DFT results

transition-state theory on r2SCAN+rVV10 predicts that the reaction O-H* + Ru(PhEt)(Et-chd) → O-Ru(PhEt)(Et-chd·H)* (Ru(PhEt)(Et-chd) = (1-ethyl-1,4-cyclohexadiene)(ethylbenzene)ruthenium) on amorphous HfO2 with 6.7 OH per nm² (1.19 nm² cell, gas at 10 Pa) (remark: this method missed its lab check on sticking probabilities; a lower path may exist; a structure isn't fully relaxed; crowded by its periodic images; one patch of a glass that a learned potential made) has an Arrhenius activation energy at 250 °C, relative to the adsorbed state of 1.38 eV, a log₁₀ of the Arrhenius prefactor for the surface reaction starting from the adsorbed state, in s⁻¹, at 250 °C of 12.2, a decadic logarithm of the rate coefficient in s⁻¹ for reaction out of the adsorbed state at 250 °C of -1.0, a log10 of the reverse rate constant in s⁻¹ at 250 °C of 4.6 and a log₁₀ of the forward reaction rate per surface site (s⁻¹) at 250 °C, back reaction ignored of -3.5.

transition-state theory on optB88-vdW//r2SCAN+rVV10 gives the reaction [C5H7O2]* + HfI4 → I* + [C5H7O2]HfI3* at a full inhibitor layer of acetylacetone (enol) (bound by Hacac → C5H7O2* + ½ H2; 2.7 per nm²) on clean (110) facet of W (1.48 nm² cell, gas at 10 Pa) (remark: not checked against measurements; with estimated vibrations) an Arrhenius activation energy at 250 °C, relative to the adsorbed state of 1.55 eV, a decadic logarithm of the rate coefficient in s⁻¹ for reaction out of the adsorbed state at 250 °C of -2.8, a log10 of the reverse rate constant in s⁻¹ at 250 °C of 1.0 and a log₁₀ of the forward reaction rate per surface site (s⁻¹) at 250 °C, back reaction ignored of -11.2.